Computed values

- Si, defect pair of a substitutional S dopant and H in an interstitial position (S_Si–H_i), net magnetization 0 μB (q = +1), 1 μB (q = 0): HISS (remark: depends on the cell's size; this method missed its lab check) (1+/0) defect level above the top of the valence band 1.39 eV, (1+/0) defect level below the bottom of the conduction band 0.03 eV
- hexagonal GeO2, Ta in an interstitial position (Ta_i): HSE06 (remark: a lower state may be missing; spin-orbit coupling matters here, and is left out; less sure for a partly filled d or f shell; a charge may not be stable; the host's gap may be too narrow; the guest may have taken a host atom's site; this method missed its lab check) (4+/3+) defect level above the top of the valence band 1.14 eV, (4+/3+) defect level below the bottom of the conduction band 4.71 eV
- molybdenum substituting for sulfur in a free-standing 2H Janus MoSSe single layer: HSE06 (remark: such values missed their lab check) (1+/0) defect level above the top of the valence band 0.53 eV, (1+/0) defect level below the bottom of the conduction band 1.57 eV, ε(+1/0) vs. vacuum -5.54 eV, (0/1-) defect level above the top of the valence band 1.50 eV, (0/1-) defect level below the bottom of the conduction band 0.61 eV, ε(0/-1) vs. vacuum -4.57 eV
- rutile O2Sn, Al in an interstitial position (Al_i): r2SCAN with HSE06 band edges + a hydrogenic model with r2SCAN's band mass (remark: a lower state may be missing; the host's gap may be too narrow) (2+/1+) defect level above the top of the valence band 2.75 eV, (2+/1+) defect level below the bottom of the conduction band 0.10 eV, (1+/0) defect level above the top of the valence band 2.83 eV, (1+/0) defect level below the bottom of the conduction band 0.02 eV
- B substitutional at the S site of freestanding single-layer 1T-HfS2: rev-vdW-DF2 (remark: depends on the cell's size; one charge is never the lowest in HSE06 (negative U); such values missed their lab check) (0/1-) defect level above the top of the valence band 1.77 eV, (0/1-) defect level below the bottom of the conduction band -0.55 eV, ε(0/-1) vs. vacuum -4.75 eV
- HfZrO4 (space group Cmmm), As on O's site, on the 4g site with 1 Hf + 2 Zr neighbours at a mean 2.10 Å: r2SCAN with HSE06 band edges (remark: the host's gap may be too narrow; this method missed its lab check) (3+/1-) defect level above the top of the valence band 3.11 eV, (3+/1-) defect level below the bottom of the conduction band 2.18 eV
- hexagonal La2O3, Si in an interstitial position (Si_i): r2SCAN with HSE06 band edges (remark: r2SCAN misplaces the host's 4f levels; a lower state may be missing; the host's gap may be too narrow) (2+/0) defect level above the top of the valence band 4.13 eV, (2+/0) defect level below the bottom of the conduction band 1.15 eV
- α-quartz O2Si (space group P3221), Si-site Pd (Pd_Si), lowest formation energy configuration for each q: HSEsol (remark: the spin is unsure; not checked against measurements) (1+/0) defect level above the top of the valence band 0.90 eV, pressure derivative of the (+1/0) level position above the valence-band maximum 52 meV/GPa, pressure coefficient of the (+1/0) transition level relative to the conduction band, as depth below the CBM 52 meV/GPa
- AlAs, Al-site Ta (Ta_Al): r2SCAN with HSE06 band edges (remark: spin-orbit coupling matters here, and is left out; less sure for a partly filled d or f shell) (2+/1+) defect level above the top of the valence band 0.56 eV, (2+/1+) defect level below the bottom of the conduction band 1.53 eV, (1+/0) defect level above the top of the valence band 1.07 eV, (1+/0) defect level below the bottom of the conduction band 1.02 eV
- alpha-GeTe (space group R3m), interstitial Zn: r2SCAN+rVV10 with HSE06 band edges (remark: a lower state may be missing; spin-orbit coupling matters here, and is left out; this method missed its lab check) (2+/0) defect level above the top of the valence band 0.43 eV, (2+/0) defect level below the bottom of the conduction band 0.29 eV
- sinoite (N2OSi2), Si-site Y (Y_Si): DD-RSH-CAM (remark: the host's gap may be too wide; this method missed its lab check) (3+/0) defect level above the top of the valence band 1.49 eV, (3+/0) defect level below the bottom of the conduction band 6.62 eV, (0/1-) defect level above the top of the valence band 2.12 eV, (0/1-) defect level below the bottom of the conduction band 5.98 eV
- B-O5Ta2 (space group C2/c), Mo in an interstitial position (Mo_i): r2SCAN with HSE06 band edges (remark: a lower state may be missing; less sure for a partly filled d or f shell; a charge may not be stable; the host's gap is unsure) (3+/2+) defect level above the top of the valence band 3.29 eV, (3+/2+) defect level below the bottom of the conduction band 1.45 eV, (2+/1+) defect level above the top of the valence band 3.35 eV, (2+/1+) defect level below the bottom of the conduction band 1.39 eV
- monoclinic HfO2, Hf-site W (W_Hf): HSE06 (remark: spin-orbit coupling matters here, and is left out; less sure for a partly filled d or f shell; the host's gap may be too narrow) (2+/1+) defect level above the top of the valence band 2.81 eV, (2+/1+) defect level below the bottom of the conduction band 2.87 eV, (1+/0) defect level above the top of the valence band 3.46 eV, (1+/0) defect level below the bottom of the conduction band 2.22 eV
- a vacancy of Se beside a vacancy of Se across the layer in free-standing monolayer SnSe (puckered): dielectric-dependent range-separated hybrid r2SCAN (remark: such values missed their lab check) (0/1-) defect level above the top of the valence band 1.39 eV, (0/1-) defect level below the bottom of the conduction band 0.80 eV, ε(0/-1) vs. vacuum -3.69 eV
- tetragonal PbTiO3 (space group P4mm), Zn on Ti's site: r2SCAN with HSE06 band edges + a polaron self-interaction correction (remark: may be too deep; the host's gap is unsure) (1-/2-) defect level above the top of the valence band 0.26 eV, (1-/2-) defect level below the bottom of the conduction band 2.80 eV
- Al3N4Y (space group Cm), N-site C (C_N), chemically ordered alloy, host site 2a with 2 Al/2 Y coordination, d_avg = 1.99 Å: HSE06 (remark: the host's gap may be too narrow; not checked against measurements) (3+/2+) defect level above the top of the valence band 1.41 eV, (3+/2+) defect level below the bottom of the conduction band 2.33 eV, (0/1-) defect level above the top of the valence band 2.12 eV, (0/1-) defect level below the bottom of the conduction band 1.62 eV
- monoclinic Ga2O3, defect pair of O-site C and an O-site vacancy (C_O–V_O), lowest formation energy configuration for each q: DD-r2SCAN (remark: its two charges lie on unlike sites or axes; not checked against measurements) (0/2-) defect level above the top of the valence band 4.48 eV, pressure derivative of the (0/-2) level position above the valence-band maximum -4 meV/GPa, pressure coefficient of the (0/-2) transition level relative to the conduction band, as depth below the CBM 49 meV/GPa
- ordered Ge0.25Si0.75 (space group P-4m2), Ge-site Ir (Ir_Ge), ordered alloy: DD-RSH-CAM (remark: spin-orbit coupling matters here, and is left out; less sure for a partly filled d or f shell; this method missed its lab check) (1+/0) defect level above the top of the valence band 0.45 eV, (1+/0) defect level below the bottom of the conduction band 0.45 eV, (0/1-) defect level above the top of the valence band 0.74 eV, (0/1-) defect level below the bottom of the conduction band 0.15 eV
- MgO (space group Fm-3m), B on Mg's site next to a vacancy of Mg, in its lowest form at each charge: DD-r2SCAN (remark: not checked against measurements) (0/1-) defect level above the top of the valence band 1.76 eV, pressure derivative of the (0/-1) level position above the valence-band maximum 1 meV/GPa, pressure coefficient of the (0/-1) transition level relative to the conduction band, as depth below the CBM 63 meV/GPa
- cubic AsB, B-site C (C_B): r2SCAN with HSE06 band edges (remark: this method missed its lab check) (1+/0) defect level above the top of the valence band 1.47 eV, (1+/0) defect level below the bottom of the conduction band 0.35 eV
- AlN, Al-site Ni (Ni_Al), net magnetization 2 μB (q = +1), 3 μB (q = 0): HSE06 (1+/0) defect level above the top of the valence band 0.19 eV, (1+/0) defect level below the bottom of the conduction band 5.40 eV
- O on Se's site in free-standing monolayer GeSe (puckered): HSE06 (remark: one charge is never the lowest in HSE06 (negative U); an unsure charge correction; a charge is only barely stable; such values missed their lab check) (1-/2-) defect level above the top of the valence band 1.74 eV, (1-/2-) defect level below the bottom of the conduction band 0.17 eV, ε(-1/-2) vs. vacuum -3.37 eV
- N2 substituting for Te in freestanding monolayer 2H-MoTe2: dielectric-dependent range-separated hybrid r2SCAN (remark: a charge is only barely stable; such values missed their lab check) (2+/1+) defect level above the top of the valence band 0.01 eV, (2+/1+) defect level below the bottom of the conduction band 1.90 eV, ε(+2/+1) vs. vacuum -5.39 eV
- trigonal Te, Na in an interstitial position (Na_i): DD-RSH-CAM + a hydrogenic model with r2SCAN's band mass (remark: an unsure finite-size correction; a lower state may be missing; spin-orbit coupling matters here, and is left out; this method missed its lab check) (1+/0) defect level above the top of the valence band 0.44 eV, (1+/0) defect level below the bottom of the conduction band 0.00 eV